{"formula": "Bi2FO3", "sg": "Pn-3m, cubic", "xc": "r2SCAN+rVV10", "theoretical energy band gap [eV]": 0.00}